Simulation summary

With transition-state theory on optB88-vdW//r2SCAN+rVV10, we obtain for the reaction [C6H15O3Si]* + Ru(PhEt)(Et-chd) → [C6H15O3Si]Ru(PhEt)* + Et-chd (Ru(PhEt)(Et-chd) = (1-ethyl-1,4-cyclohexadiene)(ethylbenzene)ruthenium) at a full inhibitor layer of trimethoxy(propyl)silane (bound by Si(nPr)(OMe)3 → SiC6H15O3* + ½ H2; 1.9 per nm²) on bare Ru(0001) (1.57 nm² cell, gas at 10 Pa) (remark: not checked against measurements; from a constrained structure, not a true saddle; the products lie above the transition state; with estimated vibrations) a log10 of the reaction probability per surface collision at 250 °C of -18.8.
With transition-state theory on rev-vdW-DF2//r2SCAN+rVV10, we obtain for the reaction N-H* + HfCp(NMe2)3 → N-Hf(C5H5)(NMe2)2* + HNMe2 (HfCp(NMe2)3 = (cyclopentadienyl)tris(dimethylamido)hafnium) on amorphous Si3N4 with 4.3 NH2 and 4.3 NH per nm² (1.16 nm² cell, gas at 10 Pa) (remark: this method missed its lab check on sticking probabilities; a lower, reacted state exists; its edge-sharing tetrahedra may be unusually reactive; one patch of a glass that a learned potential made; the slab has a lower form) a kB T² d ln k/dT for the reaction from the adsorbed state at 250 °C of 0.56 eV, a lg(k/s⁻¹) for the reaction starting from the adsorbed state, 250 °C of 5.7, a log10 of the rate constant of the reverse reaction in s⁻¹ at 250 °C of 10.4 and a log10 of the reaction probability per surface collision at 250 °C of -5.4.
Calculations on the reaction MoO2Br* + H2 → MoHO2* + HBr on a-MoO3 (4.1 OH nm⁻²), modelling the native oxide of molybdenum, bearing the surface product of O-H* + MoO2Br2 → O-MoO2Br* + HBr (1.46 nm² cell, gas at 10 Pa) with transition-state theory on HSE06-D3(BJ)//r2SCAN+rVV10 (remark: not checked against measurements; one patch of a glass that a learned potential made; the precursor's own reaction is doubtful) yield a log10 of the net rate per site in s⁻¹ at 150 °C, ignoring competing reactions of -11.8, a log10 of the net rate per site in s⁻¹ at 250 °C, ignoring competing reactions of -9.1, a log10 of the net rate per site in s⁻¹ at 350 °C, ignoring competing reactions of -7.3 and a log10 of the net rate per site in s⁻¹ at 450 °C, ignoring competing reactions of -5.9.
With optB88-vdW//r2SCAN+rVV10, we obtain for the reaction Mn(iPr-amd)2 → C16H33MnN4* + H* (by C-H scission; Mn(iPr-amd)2 = bis(N,N'-diisopropylacetamidinato)manganese) on clean (111) facet of Cu (1.48 nm² cell) (remark: not checked against measurements) a reaction energy with the products still adsorbed and the surface annealed, referenced to the separated reactants of -1.64 eV.
Calculations on MoOCl4 adsorbed on α-cristobalite SiO2(101) with 4.9 OCH3 per nm² (1.63 nm² cell) with r2SCAN+rVV10 yield a closest approach of the molecule's Mo to any surface O atom of 2.58 angstrom and a net Bader charge of the adsorbed molecule of -0.03 e.
With optB88-vdW//r2SCAN+rVV10, we obtain for tricarbonyl(trimethylenemethane)ruthenium adsorbed on a full inhibitor layer of aniline (bound by aniline → C6H6N* + H*; 2.7 per nm²) on bare amorphous Al2O3 (1.11 nm² cell) (remark: not checked against measurements; one patch of a glass that a learned potential made) an E_ads of the molecule (negative = bound) of -1.23 eV.
With transition-state theory on ωB97M-V//r2SCAN+rVV10, we obtain for tetrakis(dimethylamido)hafnium adsorbed on a full inhibitor layer of dichlorodimethylsilane (bound by SiMe2Cl2 + H* → SiC2H6Cl* + HCl; 3.3 per nm²), less one molecule per cell, on non-crystalline HfO2 with 6.7 surface OH groups per square nanometer (1.19 nm² cell) (remark: not checked against measurements; one patch of a glass that a learned potential made; with estimated vibrations) an Arrhenius activation energy of molecular desorption at 250 °C of 0.77 eV, a log10 of the rate coefficient for molecular desorption in s⁻¹ at 150 °C of 9.9, a log10 of the rate coefficient for molecular desorption in s⁻¹ at 250 °C of 11.7 and a log10 of the rate coefficient for molecular desorption in s⁻¹ at 350 °C of 12.9.
Calculations on the reaction Ru(dmbd)(CO)3 → RuC9H10O3* (in which the surface's O-H bond parts; Ru(dmbd)(CO)3 = tricarbonyl(2,3-dimethylbutadiene)ruthenium) on hydroxylated wurtzite ZnO(0001), with 5.6 bridging OH per nm² (1.08 nm² cell) with optB88-vdW//r2SCAN+rVV10 (remark: not checked against measurements; the polar slab has an unscreened field) yield a reaction energy with the products still adsorbed and the surface annealed, referenced to the separated reactants of -1.16 eV.
Calculations on the reaction C5H14NSi* → CH2* + C4H12NSi* at a full inhibitor layer of (dimethylamino)trimethylsilane (bound by SiMe3(NMe2) → SiC5H14N* + ½ H2; 2.0 per nm²) on clean (111) facet of Rh (0.99 nm² cell) with r2SCAN+rVV10 (remark: this method missed its lab check on layers' densities and losses; r2SCAN+rVV10's magnetism here may be an artefact; the products may lie far above their lowest places) yield a reaction energy to the adsorbed products of -0.42 eV.
With r2SCAN+rVV10, we obtain for the reaction [C6H5N]H* + Ru(EtCp)(NC4H4) → [C6H5N]Ru(NC4H4)* + EtCpH (Ru(EtCp)(NC4H4) = (ethylcyclopentadienyl)(pyrrolyl)ruthenium) at a full inhibitor layer of aniline (bound by aniline → C6H6N* + ½ H2; 4.5 per nm²), less one molecule per cell, on bare TiN(100) (1.78 nm² cell) (remark: not checked against measurements; from a constrained structure, not a true saddle) a TS energy relative to separated reactants of 2.65 eV and a barrier height measured from the adsorbed state of 3.27 eV.
With transition-state theory on r2SCAN+rVV10, we obtain for the reaction Mo(C6H6)2 → Mo(C6H6)* + C6H6* at a full inhibitor layer of butanethiol (bound by BuSH → C4H9S* + ½ H2; 6.1 per nm²), less one molecule per cell, on clean (110) facet of W (1.48 nm² cell, gas at 10 Pa) (remark: not checked against measurements; from a constrained structure, not a true saddle; the inhibitors move aside, over an unknown barrier; the reference layer relaxed to a lower form; the top may be a constrained point on the way into the layer; with estimated vibrations) a log10 of the pre-exponential factor for the reaction from the adsorbed state in s⁻¹ at 250 °C of 11.9 and a lg(k/s⁻¹) for the reaction starting from the adsorbed state, 250 °C of -34.7.
With r2SCAN+rVV10, we obtain for the reaction Ru(EtCp)2 → Ru(EtCp)* + EtCp* (Ru(EtCp)2 = bis(ethylcyclopentadienyl)ruthenium) on bare cubic TaN(100), distorted (1.54 nm² cell) (remark: this method missed its lab check on barriers; a higher saddle may lie on the way; a structure isn't fully relaxed; the ideal slab's distortion is peculiar to this cell; the saddle may be that of another motion) a barrier height measured from the adsorbed state of 0.89 eV and a TS energy relative to separated reactants of -0.30 eV.
Calculations on the reaction MoH2(C5H5)* + H2 → MoH3(C5H5)* + H* (with that H on an atom that held the fragment) on amorphous WO3 with 4.1 OH per nm² (a model of tungsten's native oxide), carrying the product of O-H* + MoCp2H2 → O-MoH2(C5H5)* + CpH (1.46 nm² cell, gas at 10 Pa) with transition-state theory on rev-vdW-DF2//r2SCAN+rVV10 (remark: not checked against measurements; a higher saddle may lie on the way; an unconfirmed saddle; its electronic state is in doubt; one patch of a glass that a learned potential made; the product can fall back, so it assumes a further step that takes 1 s) yield a log10 of the net rate per site in s⁻¹ at 150 °C, ignoring competing reactions of -10.4, a log10 of the net rate per site in s⁻¹ at 250 °C, ignoring competing reactions of -10.4, a log10 of the net rate per site in s⁻¹ at 350 °C, ignoring competing reactions of -10.4 and a log10 of the net rate per site in s⁻¹ at 450 °C, ignoring competing reactions of -10.4.
Calculations on the reaction [C2H3O2]* + HfCl4 → Cl* + [C2H3O2]HfCl3* at a full inhibitor layer of acetic acid (bound by AcOH + OH* → C2H3O2* + H2O; 4.5 per nm²), less one molecule per cell, on hydroxylated m-ZrO2(-111), bridging OH coverage 4.5 nm⁻² (1.33 nm² cell, gas at 10 Pa) with transition-state theory on r2SCAN+rVV10 (remark: not checked against measurements; a higher saddle may lie on the way; an unconfirmed saddle; in the adsorbed product the ligand only bridges to the surface; the product can fall back, so it assumes a further step that takes 1 s; with estimated vibrations) yield a log10 of the net rate per site in s⁻¹ at 150 °C, ignoring competing reactions of 3.2, a log10 of the net rate per site in s⁻¹ at 250 °C, ignoring competing reactions of 2.6 and a log10 of the net rate per site in s⁻¹ at 350 °C, ignoring competing reactions of 2.2.
Calculations on the reaction MoO2Br2 → MoO2Br* + Br* (with one of the surface's O pulled off it and onto the Mo in the product's settled form) on wurtzite CoO(0001) with 5.7 bridging OH per nm² (a model of native cobalt oxide) (1.40 nm² cell) with optB88-vdW//r2SCAN+rVV10 (remark: not checked against measurements; other bonds change too; this method nearly closes the oxide's gap) yield a reaction energy with the products still adsorbed and the surface annealed, referenced to the separated reactants of -3.09 eV.
With r2SCAN+rVV10, we obtain for the reaction Ru(chd)(CO)2* + H2 → RuH(CO)2(chd·H)* on AlN(0001), with NH2 on three in four of the top Al atoms and NH3 on the rest, carrying the product of Ru(chd)(CO)3 → Ru(chd)(CO)2* + CO (1.00 nm² cell) (remark: the polar slab has an unscreened field; the surface rearranged as it relaxed) a dTS(H–C) of the bond formed in the reaction of 1.55 angstrom, a dTS(Ru–H) of the bond formed in the reaction of 1.72 angstrom, a transition-state distance of the cleaved H-H bond of 1.10 angstrom and a lower bound on the magnitude of the imaginary vibrational frequency at the transition state of 1030 cm^-1.
With rev-vdW-DF2//r2SCAN+rVV10, we obtain for bis(ethylcyclopentadienyl)ruthenium adsorbed on a full inhibitor layer of butanethiol (bound by BuSH + NH2* → C4H9S* + NH3; 3.4 per nm²), less one molecule per cell, on Si(100)-(2×1), with one NH2 and one H on each dimer, and every NH2 on the same side of the row (1.18 nm² cell) (remark: not checked against measurements; crowded by its periodic images) an E_ads of the molecule (negative = bound) of -1.06 eV.
Calculations on the reaction O-H* + AlMe3 → O-AlMe2* + CH4 (AlMe3 = trimethylaluminium) on model Ru native oxide: disordered RuO2 overlayer on Ru(0001), 3.8 OH per nm² (1.57 nm² cell) with RPBE//r2SCAN+rVV10 (remark: r2SCAN+rVV10 missed its lab check on barriers; a higher saddle may lie on the way; its electronic state is in doubt; one patch of a glass that a learned potential made; the reference surface relaxed to a lower form) yield a TS energy relative to separated reactants of -0.39 eV.